compound, space group, case, functional, remark, result
unsupported (010) nanosheet comprising 8 cationic layers of orthorhombic Pca21-Hf0.5Zr0.5O2, -, "P along c, Hf and Zr ordered on alternate planes, F substituted for 2 O per 27 Å² on each face, 2 F per O removed", r²SCAN+rVV10, not checked against measurements, average bond length d_avg in cation layer 1 from the surface (mean of both sides of the slab) 2.103 Å; average bond length d_avg in cation layer 2 from the surface (mean of both sides of the slab) 2.137 Å; average bond length d_avg in cation layer 3 from the surface (mean of both sides of the slab) 2.135 Å; average bond length d_avg in cation layer 4 from the surface (mean of both sides of the slab) 2.137 Å
an O vacancy in amorphous In-Ga-Zn oxide (In:Ga:Zn = 1:1:2), -, 162-atom sample no. 6, HSE06 (relaxed in HSE06), a learned potential made the glass; not checked against measurements, "minimax barrier for long-range diffusion starting at the lowest-energy site, charge state +2 1.19 eV"
low-density non-crystalline InGaZnO4 (mass density 5.53 g/cm³), -, "In atom (with a share of the trapped electrons; neighbours O at 2.14, 2.21, 2.23 and 2.29 Å; nearest metal Zn at 2.57 Å; 1.68 Å from the defect) at an O vacancy (charge 0; the missing O was bonded to 3 In and 1 Zn; nearest metals In at 1.7 Å, Zn at 2.0 Å, In at 2.5 Å, In at 2.9 Å and In at 2.9 Å)", r2SCAN, a learned potential made the glass, change in s-orbital occupation in the atomic sphere relative to the same atom in the defect-free structure 0.16
CH3C(C)CH3 adsorbate on Ru(0001), -, -, r²SCAN+rVV10//rev-vdW-DF2, the same calculation in rev-vdW-DF2 missed its lab check, "E_f (vs. CH4(g), H2(g)) 2.41 eV"
F_O in amorphous In-Ga-Zn-O (In:Ga:Zn = 3:1:2), -, "at the oxygen site whose three bonds to indium measured 2.07, 2.13 and 2.15 Å before defect formation", DD-PBE0, a learned potential made the glass; not checked against measurements; one site in one model, "ΔE_rxn of O vacancy filling (½F2 reference, charge 0 → +1, EF = EC, negative when favored) -4.89 eV; ΔE_rxn of O vacancy filling (½F2 reference, charge +2 → +1, EF = EC, negative when favored) -4.51 eV"
adsorbed TaNI2 on ε-TaN(10-11) (N termination), -, -, RPBE//rev-vdW-DF2, "the same calculation in rev-vdW-DF2 missed its lab check; some starts fell apart, so it may be short-lived", "ΔEf [Ta(s), HI(g), NH3(g), H2(g) reference] -4.32 eV"
"initially bare InP(110), after adsorbing 16.3 H per nm²", -, 1.47 nm² cell, rev-vdW-DF2//r²SCAN+rVV10, "a rebuilt layer, which a real surface needn't reach; r2SCAN+rVV10 missed its lab check on level shifts", "vacuum level shift relative to the unmodified surface, referenced to the electrostatic potential deep in the slab -1.08 eV"
Au adatom on freestanding monolayer β-antimonene, -, -, HSE06, "such sites, shapes and spins missed their lab check", "h_Au above the outer atomic plane (q = 0) 0.26 Å; q_Bader(Au), charge state 0 -0.52 e; total spin magnetization for charge state -1 0.0 μB; dNN(Au–Sb), q = -1 2.62 Å; q_Bader(Au), charge state -1 -0.54 e"
zinc-blende AlAs, F-43m, Co at an interstitial site, r²SCAN with HSE06 band edges, a lower state may be missing; a charge may not be stable, zero-phonon energy for hole capture at a centre of charge 0 1.83 eV; Franck-Condon shift dFC for capture of a hole by a center of charge 0 0.62 eV; PL band width W(300 K) for hole capture by the 0 state 0.44 eV
the gas-phase reaction Fe(dmbd)(CO)3 → Fe(dmbd)(CO)2 + CO, -, "dmbd: 2,3-dimethylbutadiene", PBE0-D3(BJ), -, "interatomic distance from iron to the carbon atom of the leaving ligand in the reactant 1.769 Å; total bond order to the leaving ligand (Wiberg-Mayer analysis) 0.85; relaxed bond stiffness (inverse compliance) of the bond being cleaved 306 N/m; Σq_Bader over the atoms of the leaving ligand, reactant state -0.18 e; electronic dissociation energy with fragments kept at their geometries in the reactant 255 kJ/mol"
interstitial H near the interface of amorphous HfO2 on amorphous SiO2, -, "4.0 Å into the amorphous SiO2 from interface 2, bonded to 1 O at charge +1, bonded to 1 Si at charge -1", HSE06, one site in one model; includes a wider rearrangement of the stack; its depth differs with its charge; this method missed its lab check, U_eff (q = 0) -1.63 eV
tetragonal TiBaO3, P4mm, B substitutional on Ba, DD-RSH-CAM, the perfect host is probably unstable at 0 K; this method missed its lab check on levels, zero-phonon energy for hole capture at a centre of charge 0 3.67 eV; Franck-Condon shift dFC for capture of a hole by a center of charge 0 1.18 eV; mean energy of the phonons coupled to hole capture by a centre of charge 0 83 meV; Huang–Rhys factor (lower bound) for hole capture in the 0 charge state 14.1; classical barrier ΔEb for non-radiative hole capture in the 0 charge state 1.32 eV; emission maximum assuming radiative hole capture by a center of charge 0 2.49 eV
"Pca2₁ HfO2 with 12.5% Gd on cation sites, compensated by vacancies on 3.12% of O sites", -, "fully relaxed Hf28Gd4O62 supercell, one special quasi-random structure", LDA, not checked against measurements, "K_VRH 220 GPa; Hill average of the shear modulus, μH 93 GPa"
coincidence interface of Ru(0001) with N-terminated wurtzite AlN(000-1), -, "commensurate 4:3 interface supercell, rotated 30°, AlN strained 0.5%/0.5%", r2SCAN, this method missed its lab check; an idealized interface, adhesion energy 3.52 J/m^2
perovskite SrTiO3 with 1 Sr replaced by Na and 1 O by F in a supercell of 4 formula units, -, "stress-free monoclinic Cm phase, most stable ordering found, pseudocubic frame with a ≤ b ≤ c", PBEsol on r²SCAN+rVV10 geometries, not checked against measurements, site-averaged aa component of the Ti Born effective charge tensor 6.81 e; bb component of the Born effective charge tensor averaged over Ti sites 6.19 e; site-averaged BEC of Ti along c 6.69 e; site-averaged aa component of the O Born effective charge tensor -3.14 e; bb component of the Born effective charge tensor averaged over O sites -2.83 e; site-averaged BEC of O along c -3.12 e
hydroxylated m-HfO2(-111) with 2.3 terminal and 2.3 bridging OH groups per nm², -, "band of the bend of OH bonded to two Hf (mixed with the Hf-O stretch of OH bonded to two Hf; the 5th highest in wavenumber of 5 such; one mode per cell) at the reacting site after the step O-HfCl3* + H2O → O-HfCl2(OH)* + HCl (earlier: HfCl4 binds at O-H and loses Cl as HCl), 1.3 nm² supercell", rev-vdW-DF2, not checked against measurements; the product may have lower forms, "infrared intensity I⊥ (per cell, field perpendicular to the surface plane) 13 km/mol"